RTP (RTP) was studied in DFT (r2SCAN), where its hole effective mass along the c axis equals 5.5 m₀, its m_h* along a equals 11 m₀ and its hole effective mass along b equals 14 m₀. Within r2SCAN+rVV10 shifted to the HSE06 gap, CsRb₅Bi₂ [P3m1, #156] is found to have a refractive index at 589 nm (E ⊥ c) of 2.19 and a refractive index n in the crystallographic c direction at λ = 589 nm of 2.45. Within hybrid DFT (HSE06), Cu₂AgAu₃ [P4/mmm, #123] is found to have a computed band gap of 0.00 eV. Within DFT (r2SCAN), Ba₂Rh₂Ga₃ [P2₁/c, #14] is found to have a ρ × λ (worst axis) of 34.6 ×10⁻¹⁶ Ω m². Within DFT (r2SCAN), Ti₂GaAl₆ [C2/m, #12] is found to have a Ti 3d PDOS per atom integrated over occupied states of 3.1, a titanium 3d band centre (filled states only, Fermi level at zero) of -1.60 eV, a Ga 4s PDOS per atom integrated over occupied states of 1.1, a gallium 4s band centre (filled states only, Fermi level at zero) of -6.45 eV, a Ga 4p PDOS per atom integrated over occupied states of 2.2 and a gallium 4p band centre (filled states only, Fermi level at zero) of -3.81 eV. Ca₂Cu₃AgGa₄ [P-4m2, #115] was studied in DFT (r2SCAN), where its minimum copper–gallium bond distance d_min equals 2.42 Å, its minimum silver–gallium bond distance d_min equals 2.56 Å and its minimum calcium–copper bond distance d_min equals 3.15 Å. CeP2 [Cc] was studied in DFT (r2SCAN), where its E_VBM − E_VBM(opposite spin) equals 0.73 eV and its spin splitting between the conduction band edges equals 0.02 eV. MoN [Pm-3m] was studied in DFT (r2SCAN) (remark: metallic, and in good metals electrons carry most of the heat), where its electronic thermal conductivity LσT at room temperature (Wiedemann–Franz) equals 29 W/(m K), its ratio of bulk to shear moduli (K/G) equals 1.61, its longitudinal elastic wave velocity (v_l) equals 8.74 km s⁻¹, its transverse acoustic velocity equals 5.10 km s⁻¹, its average speed of sound equals 5.66 km s⁻¹, its T_D equals 747 K and its minimum phonon thermal conductivity equals 2.1 W/(m K). SrV₆O₁₁ [P2₁/m, #11] was studied in hybrid DFT (HSE06), where its computed band gap equals 1.43 eV. Within DFT (r2SCAN), Pb₂Gd₂O₇ [Fd-3m, #227] is found to have an atomic volume of 14.1 Å^3/atom. Within DFT (r2SCAN), Sr₃Ir₄Ga₂ [C2/m, #12] is found to have a mean imaginary dielectric constant ε₂ due to interband transitions at wavelengths of 800 to 2500 nm of 25. Within DFT (r2SCAN), Nb₅VW₂ [I4/mmm, #139] is found to have a ρ × λ (worst axis) of 8.94 ×10⁻¹⁶ Ω m². La₅Co₂Zn₂ [Cmce, #64] was studied in DFT (r2SCAN), where its modulus of the zinc nuclear quadrupole coupling e²Qq/h equals 10.0 MHz and its Zn NQR frequency ν_NQR (highest line) equals 2.98 MHz. Within DFT (r2SCAN), HfAg₉ [C2/m, #12] is found to have an imaginary dielectric function ε_2 (interband only) at 3 eV of 7.9 and an imaginary dielectric function ε_2 (interband only) at 5 eV of 5.2. 5H-CaAlSi [P-6m2] was studied in DFT (r2SCAN), where its average Bader volume of Ca equals 14.7 Å^3, its average Bader volume of Al equals 13.9 Å^3 and its average Bader volume of Si equals 38.1 Å^3. PdCuAg₄ [C2/m, #12] was studied in DFT (r2SCAN), where its ρ × λ (worst axis) equals 9.75 ×10⁻¹⁶ Ω m². La2MgIr4P3 [P-4m2] was studied in DFT (r2SCAN), where its density of states at the Fermi energy equals 0.33 per eV per atom. Sc₄Rh₇Sn₆ [Im-3m, #229] was studied in DFT (r2SCAN), where its minimum rhodium–tin bond distance d_min equals 2.66 Å and its minimum scandium–rhodium bond distance d_min equals 3.01 Å. Na₂BaSrBr₆ [R3, #146] was studied in r2SCAN with spin–orbit coupling, where its energy separation of the spin-split valence bands equals 0.00 meV and its spin-orbit-induced spin splitting in the conduction band equals 0.00 meV. Within r2SCAN with spin–orbit coupling, Na₂Y₂B₂TeO₁₀ [P2₁/c, #14] is found to have an energy separation of the spin-split valence bands of 0.00 meV, an α (VB spin splitting) of 0.00 eV Å, a spin-orbit-induced spin splitting in the conduction band of 0.00 meV and a linear spin-splitting coefficient of the conduction band of 0.00 eV Å. Zr2Fe21B6 [Fm-3m] was studied in DFT (r2SCAN), where its net magnetization equals 1.70 μB per atom. Ag₃Sn₂GeTe₆ [C2/m, #12] was studied in r2SCAN+rVV10, where its germanium 4s band centre (filled states only, Fermi level at zero) equals -7.52 eV, its Ge 4p PDOS per atom integrated over occupied states equals 2.2, its Te 5s PDOS per atom integrated over occupied states equals 1.8, its tellurium 5s band centre (filled states only, Fermi level at zero) equals -11.28 eV, its Te 5p PDOS per atom integrated over occupied states equals 4.4 and its tellurium 5p band centre (filled states only, Fermi level at zero) equals -2.84 eV. La₅As₄Se [Immm, #71] was studied in r2SCAN+rVV10, where its atomic volume equals 29.1 Å^3/atom. Na₂Nb₄O₁₁ [Cc, #9] was studied in DFT (r2SCAN), where its m_e* along [10−1] equals 0.93 m₀, its electron effective mass m_e* along the b direction equals 2.4 m₀ and its m_e* at 10° from [101] equals 3.8 m₀.